Computed values

Compound, Symmetry, Functional, Remark, Result
Sr2TiVN4, P4mm, PBEsol+DMFT at 600 K, -, magnetic-ion share of the DMFT DOS at the gap edge where that share is smaller (0 if gapless or if a wide band sets the gap) 0.00 %
KTmAgO2, P3, r2SCAN, 4f levels left out, computed energy gap 0.0 eV
Cr2GeO5, P-1, r²SCAN+U+rVV10, -, density 5.44 g cm⁻³; energy relative to the most stable decomposition products 34 meV atom⁻¹
Hf3O5, I-4m2, r2SCAN, -, average volume per atom 12 Å³ per atom
La2CuTiO6, C2/c, HSE06, -, computed energy gap 3.1 eV
BaLaO2, C2/m, r2SCAN, -, density 5.52 g cm⁻³; energy relative to the most stable decomposition products 170 meV atom⁻¹; atomisation energy per atom 5.75 eV atom⁻¹; density of states at the Fermi energy 0.20 per eV per atom
MgMnSn, P4/nmm, r2SCAN, -, computed energy gap 0.0 eV
Sr5Bi6NiO12Br6, Amm2, r²SCAN+rVV10, -, average volume per atom 20 Å³ per atom